[HSE06] SrAuAs in P-6m2: mean density of states in a window of roughly ±0.2 eV centred on EF = 0.145 states/eV per atom, Voigt–Reuss–Hill shear modulus = 32.48 GPa, Hill-averaged Young's modulus = 82.66 GPa, c11 = 137.3 GPa, c12 = 60.37 GPa, c13 = 21.90 GPa
[PBEsol] InC12, free-standing 2D crystal: mean density of states in a window of roughly ±0.2 eV centred on EF = 0.150 states/eV per atom
[LDA] ZrVSnSe6 in P3m1: mean density of states in a window of roughly ±0.2 eV centred on EF = 0.405 states/eV per atom, electron spin polarization in an energy window around EF = 62.69 %, largest atomic spin magnetic moment = 1.242 Bohr magnetons
[r2SCAN+SOC] Fe2NiSi in P4/mmm, tetragonal: mean density of states in a window of roughly ±0.2 eV centred on EF = 0.530 states/eV per atom, largest atomic spin magnetic moment = 2.583 Bohr magnetons, maximum absolute m_orb over all atomic sites = 0.039 Bohr magnetons